Simulation summary

PBEsol gives the (010) surface of MgCuInTe3 in Cm (4.4 Å film) an E_surf of 0.3 J/m^2. HSE06 gives the (10-11) Nb3W2Mo2 surface in R-3m, No. 166 (d_slab = 3.8 Å) (remark: doubtful: it includes the strain energy of another functional's geometry) an E_surf of 3.4 J/m^2. PBEsol predicts that the (110) Ra2PbTeO6 surface in Fm-3m, No. 225 (d_slab = 6.2 Å) has an E_surf of 0.5 J/m^2. PBEsol gives the (101) surface of AuAlS2 in P42/m (16.7 Å film) an E_surf of 0.4 J/m^2. PBEsol predicts that the (001) beta-iron monoboride surface (d_slab = 7.9 Å) has an E_surf of 3.3 J/m^2. PBEsol predicts that the (11-20) HfTaNb2C4 surface in R3m, No. 160 (d_slab = 4.8 Å) has an E_surf of 3.7 J/m^2. HSE06 gives the (11-20) Cd3ZnS4 surface in R3m, No. 160 (d_slab = 6.0 Å) an E_surf of 0.4 J/m^2. HISS gives the (100) Ag2CuSbTe4 surface in I-42m, No. 121 (d_slab = 15.5 Å) (remark: doubtful: it includes the strain energy of another functional's geometry) an E_surf of 0.4 J/m^2. HSE06 predicts that the (100) LuAu3 surface in Pmmn, No. 59 (d_slab = 7.4 Å) (remark: doubtful: it includes the strain energy of another functional's geometry) has an E_surf of 1.0 J/m^2. r²SCAN+SOC gives the (100) Sr2Cu2Zn surface in Immm, No. 71 (d_slab = 8.5 Å) (remark: doubtful: it includes the strain energy of another functional's geometry) an E_surf of 0.7 J/m^2. r²SCAN+D3(BJ) predicts that the (100) Nb3Ge2 surface in P4/mbm, No. 127 (d_slab = 3.4 Å) has an E_surf of 2.7 J/m^2. r2SCAN predicts that the (10-10) surface of Hf3AuCu2Zn3 in P-62m (12.0 Å film) has an E_surf of 2.3 J/m^2. GAM gives the (010) surface of CuGe2P3 in Cc (11.3 Å film) (remark: doubtful: it includes the strain energy of another functional's geometry) an E_surf of 0.7 J/m^2. r2SCAN predicts that the (010) InAlBSb3 surface in Imm2, No. 44 (d_slab = 6.2 Å) has an E_surf of 0.6 J/m^2. PET-OMat-S (machine-learned potential) predicts that the (010) InGa3AlSb5 surface in Cm, No. 8 (d_slab = 8.8 Å) has an E_surf of 0.4 J/m^2. PBEsol predicts that the (11-20) LaTlSSe surface in R3m, No. 160 (d_slab = 10.7 Å) has an E_surf of 0.6 J/m^2. PBEsol predicts that the (110) wolframite-type scandium tantalate surface (d_slab = 3.7 Å) has an E_surf of 1.1 J/m^2. PET-OMat-S (machine-learned potential) gives the (100) surface of Hf2TaSi2 in P4/mbm (6.8 Å film) an E_surf of 2.5 J/m^2. WC predicts that the (110) Ir2ZnAl surface in Fm-3m, No. 225 (d_slab = 10.6 Å) (remark: doubtful: it includes the strain energy of another functional's geometry) has an E_surf of 2.3 J/m^2. PBEsol gives the (100) surface of Ag8Al in I4/mmm (8.5 Å film) an E_surf of 1.2 J/m^2. HISS predicts that the (100) SrMg4Ga2 surface in Cmmm, No. 65 (d_slab = 4.5 Å) (remark: doubtful: it includes the strain energy of another functional's geometry) has an E_surf of 0.8 J/m^2. HSE06 gives the (101) ZrTa2Al4 surface in I4/mmm, No. 139 (d_slab = 8.4 Å) (remark: doubtful: it includes the strain energy of another functional's geometry) an E_surf of 2.1 J/m^2. PET-OMat-S (machine-learned potential) gives the (10-11) Au8AgZn6 surface in R-3, No. 148 (d_slab = 11.9 Å) (remark: doubtful: the cells may differ in a second way, such as a distortion that only some of them made, so their differences needn't come from the stated change) an E_surf of 0.5 J/m^2. PBEsol+SOC predicts that the (110) Co2AgAl3 surface in P4/mmm, No. 123 (d_slab = 4.0 Å) has an E_surf of 2.0 J/m^2. r²SCAN+rVV10 gives the (11-20) YScCSe surface in R3m, No. 160 (d_slab = 5.4 Å) an E_surf of 1.6 J/m^2. rigid-ion Morse (force field) gives the (100) surface of Zn2SiO4 in I-42m (7.1 Å film) an E_surf of 1.2 J/m^2. optB88-vdW predicts that the (10-10) surface of Zr2In in P63/mmc (8.7 Å film) has an E_surf of 1.8 J/m^2. r2SCAN gives the (0001) surface of Ti6Ta2Mo in P-3 (5.6 Å film) (remark: doubtful: it includes the strain energy of another functional's geometry) an E_surf of 2.3 J/m^2. HISS predicts that the (10-10) ζ′-Au5Sn surface (d_slab = 8.8 Å) (remark: doubtful: it includes the strain energy of another functional's geometry) has an E_surf of 0.8 J/m^2. PBEsol predicts that the (110) BaSr3Pd surface in Cmc2_1, No. 36 (d_slab = 14.8 Å) (remark: doubtful: the cells may differ in a second way, such as a distortion that only some of them made, so their differences needn't come from the stated change) has an E_surf of 0.5 J/m^2. r2SCAN predicts that the (110) Nb5Mo3 surface in P4/mmm, No. 123 (d_slab = 4.5 Å) has an E_surf of 2.6 J/m^2. r2SCAN gives the (11-20) PtAgCu5Al surface in R3m, No. 160 (d_slab = 6.2 Å) an E_surf of 1.4 J/m^2.